Calculated properties

- triclinic SrAlSbO₄ (P-1): r²SCAN calculated Eg^dir 2.17 eV
- rhombohedral Ca₃(BO₃)₂ (R-3c): r²SCAN calculated Eg^dir 5.68 eV
- monoclinic Lu₂MgTaO₅N (P2₁): r2SCANh calculated Eg^dir 5.06 eV, calculated E_gap with SO coupling 4.95 eV, energy above the convex hull of competing phases 53 meV per atom
- orthorhombic Y₂SnSe₄ (Pmm2): HSE06 calculated Eg^dir 1.49 eV, calculated E_gap with SO coupling 1.11 eV
- hexagonal InAl₂TiO₆ (P6₃/m): r2SCAN+U calculated Eg^dir 3.60 eV
- orthorhombic BaTa₂Se₄ (Pmm2): r2SCAN+rVV10 calculated Eg^dir 0.77 eV
- MgZn2GaN3 (R3m): HSE06 calculated Eg^dir 1.44 eV
- ReN2 (P21/c): HSE06 calculated Eg^dir 0.77 eV